Computed values

When an interstitial bromine atom in Al₃Ni₂ in P3̄m1 (minimum-energy configuration, Br uptake from Br₂ gas) is calculated with r2SCAN+rVV10 on rescaled r2SCAN geometries (remark: not checked against measurements; the lowest interstitial has a host atom off its site, which may take a high barrier to reach), the heat of solution without zero-point correction is 3.17 eV and the energy of dissolution (r2SCAN ZPVE included) is 3.19 eV.
We ran r2SCAN+rVV10 on rescaled r2SCAN geometries on F at a vacancy trap on the V sublattice of divanadium nitride (V₂N) in P3̄1m (3 V and 1 N around the F atom, energy to form the vacancy counted, F₂ gas as the F source, removed V placed in a pure V reservoir) (remark: not checked against measurements) and found that its heat of solution without zero-point correction is 0.13 eV and its energy of dissolution (r2SCAN ZPVE included) is 0.16 eV.
We ran r2SCAN on an interstitial nickel atom in tantalum nitride (TaN) in P6̄2m (remark: not checked against measurements; may not be converged with the cell's size) and found that its E_sol(Ni) vs. bulk Ni is 5.69 eV.
When Ni on Pt's site in PtAl2 in Fm-3m is calculated with PBEsol on r2SCAN geometries (remark: not checked against measurements), the defect formation energy of dissolved Ni, chemical potentials fixed by bulk Ni and bulk Pt is 1.37 eV.
We ran RPBE on r2SCAN geometries on an extra Mg atom in amorphous Ru50Zr50 (relaxed from the largest voids, mean over sites) (remark: not checked against measurements; a learned potential made the glass) and found that its incorporation energy with respect to bulk Mg is 0.43 eV.
We ran RPBE on r2SCAN geometries on silicon on the aluminum site in AlMo₃ in Pm3̄n (chemical potentials bounded by the elemental phases or spontaneous vacancy formation, competing compounds not considered) (remark: not checked against measurements) and found that its dissolution energy of Si from bulk Si (Mo-rich) is -1.23 eV and its dissolution energy of Si from bulk Si (Al-rich) is -0.30 eV.
When Os on B's site in TiB2 in P6/mmm is calculated with PBEsol on r2SCAN geometries (remark: not checked against measurements; may not be converged with the cell's size), the defect formation energy of dissolved Os, chemical potentials fixed by bulk Os and bulk B is 8.46 eV.
We ran optB86b-vdW on r2SCAN geometries on Zn on B's site in NbB2 in P6/mmm (remark: not checked against measurements) and found that its defect formation energy of dissolved Zn, chemical potentials fixed by bulk Zn and bulk B is 2.72 eV.
We ran HSE06 on r2SCAN geometries on an isolated Ni atom dissolved in compacted a-SiO₂ (q = +2, E_F = E_g/2 above the VBM, average of the lowest-energy sites of all cells) (remark: not checked against measurements; the glass is a bond-switching model) and found that its E_sol vs. isolated Ni atom is -1.04 eV.
When zirconium on the silicon site in trinickel silicide (Ni₃Si) in Pm3̄m is calculated with r2SCAN (remark: not checked against measurements), the defect formation energy of dissolved Zr, chemical potentials fixed by bulk Zr and bulk Si is 0.88 eV.
We ran r2SCAN on Mo interstitial in a-Ta₃N₅ (for q = 0, averaged over cells with only the lowest-energy site of each counted) (remark: not checked against measurements; a learned potential made the glass; charge or spin leaves the guest in some cells) and found that its incorporation energy with respect to bulk Mo is -0.31 eV and its E_sol vs. isolated Mo atom is -5.93 eV.
We ran RPBE on rescaled r2SCAN geometries on an interstitial sulfur atom in cobalt monosilicide (CoSi) in P2₁3 (lowest-energy site, S referenced to H₂S with H₂ as by-product) (remark: not checked against measurements; the small cell strains the interstitial, raising its energy) and found that its heat of solution without zero-point correction is 6.67 eV and its energy of dissolution (r2SCAN ZPVE included) is 6.62 eV.